Computed values

r²SCAN run on zinc blende ZnS (F4̄3m, #216) finished: specific heat c at T = 300 K = 0.465 J/(g K)
r2SCAN+rVV10 run on RbCeSe2 (R-3m) finished: net magnetization = 0.0 μB/atom
r²SCAN run on cubic Na₃SbS₄ finished: largest electro-optic tensor element r_ij = 4.04 pm/V, largest EO figure of merit n³r = 36.8 pm/V, maximum electro-optic figure of merit n³r/ε (ε along the field) = 2.52 pm/V, index of refraction (n) = 2.089
r2SCAN+U run on rhombohedral Zn₂FeCr₃O₈ (R3̄m, #166) finished: ΔE_f = -2.1 eV per atom
r²SCAN run on hexagonal CaAs₂O₆ (P6₃/mcm, #193) (remark: without LO-TO splitting) finished: maximum zone-center phonon frequency (no LO-TO splitting) = 785 cm^-1
r2SCAN+rVV10 and r2SCAN run on KP (P212121) finished: frequency of the strongest Raman-active phonon = 143 cm^-1, integrated intensity of the strongest Raman line as a percentage of the total = 21, Raman efficiency of the strongest peak = 150 ×10⁻⁹ per cm per sr, Raman efficiency summed over all modes = 750 ×10⁻⁹ per cm per sr, average electronic contribution to the dielectric constant = 5.71
r2SCAN+SOC run on tetragonal SrMgBiF (P4/nmm, #129) (remark: The undoped crystal's own electrons and holes change the coefficient by 10 μV/K or more up to 10¹⁸ per cm³ at 900 K, and the second set's often at heavier doping and lower temperature too. Those values hang on the gap, and on giving electrons and holes the same relaxation time. r2SCAN usually makes a gap too narrow. HSE06 gives these bands a gap of 0.78 eV) finished: S_a (undoped, 600 K) = -55 μV K⁻¹, S_a (undoped, 900 K) = -25 μV K⁻¹, S_c (undoped, 600 K) = -797 μV K⁻¹, S_c (undoped, 900 K) = -633 μV K⁻¹
r²SCAN run on wurtzite LiCl (remark: signs depend on the cell's orientation) finished: r33^ion = 1.32 pm/V, r13^ion = -0.50 pm/V, r51^ion = -0.41 pm/V
r2SCAN+rVV10 run on monoclinic PaOBr₃ (C2/m, #12) finished: minimum Pa–O interatomic distance = 2.18 Å, minimum Pa–Br interatomic distance = 2.66 Å
r2SCAN+rVV10 run on rhombohedral ordered CdTe₀.₇₅Se₀.₂₅ (R3m, #160) finished: Cd-projected mean phonon frequency = 96 cm^-1, Te-projected mean phonon frequency = 108 cm^-1, Se-projected mean phonon frequency = 135 cm^-1
r²SCAN run on MgSc2SnO6 (R3) (remark: signs depend on the cell's orientation) finished: piezoelectric matrix element e11 (stress-charge form) = -0.02 C/m², piezoelectric matrix element e14 (stress-charge form) = 0.10 C/m², piezoelectric matrix element e15 (stress-charge form) = 0.13 C/m², piezoelectric matrix element e22 (stress-charge form) = 0.11 C/m², piezoelectric matrix element e31 (stress-charge form) = -0.32 C/m², piezoelectric matrix element e33 (stress-charge form) = -0.35 C/m²
r2SCAN and HSE06 run on orthorhombic Sr₃O₂(PO₄) (Cmc2₁, #36) finished: static relative permittivity = 10